Formula	System	Functional	Remark	Result
hydrogen-covered Si(001) (2×1 reconstruction, lateral strain −1.5%)	neutral Sn atom on Si's site, 2.29 nm² cell	rev-vdW-DF2//r2SCAN+rVV10	r2SCAN+rVV10 missed its lab check	segregation energy from the ninth atomic layer to the top atomic layer (negative if favourable) -0.23 eV; segregation energy from the ninth atomic layer to the second atomic layer (negative if favourable) -0.19 eV; segregation energy from the ninth atomic layer to the third atomic layer (between the dimer rows) (negative if favourable) -0.25 eV; segregation energy from the ninth atomic layer to the third atomic layer (under a dimer row) (negative if favourable) 0.03 eV; segregation energy from the ninth atomic layer to the fourth atomic layer (between the dimer rows) (negative if favourable) -0.21 eV; segregation energy from the ninth atomic layer to the fourth atomic layer (under a dimer row) (negative if favourable) 0.13 eV
hydrogen-passivated silicon (001) 2×1 surface at +3.0% strain parallel to the surface	neutral In atom on Si's site, 2.51 nm² cell	RPBE//r2SCAN+rVV10	r2SCAN+rVV10 missed its lab check	ΔE(9→top), negative when favorable -0.07 eV; E_seg, 9th → 2nd layer (negative if favorable) -0.16 eV; segregation energy from layer 9 to layer 3 (between dimer rows), negative if favorable -0.34 eV; segregation energy from the ninth to the third atomic layer (under a dimer row), negative if favourable 0.25 eV; segregation energy from layer 9 to layer 4 (between dimer rows), negative if favorable -0.20 eV; energy of the atom in the fourth layer under a dimer row relative to the ninth layer 0.21 eV
H-covered Si(001)-2×1, strained by −1.5% in its plane	neutral Ge atom on Si's site, 2.29 nm² cell	RPBE//r2SCAN+rVV10	r2SCAN+rVV10 missed its lab check	ΔE(9→top), negative when favorable 0.06 eV; E_seg, 9th → 2nd layer (negative if favorable) -0.02 eV; segregation energy from layer 9 to layer 3 (between dimer rows), negative if favorable -0.04 eV; segregation energy from the ninth to the third atomic layer (under a dimer row), negative if favourable 0.02 eV; segregation energy from layer 9 to layer 4 (between dimer rows), negative if favorable -0.04 eV; energy of the atom in the fourth layer under a dimer row relative to the ninth layer 0.04 eV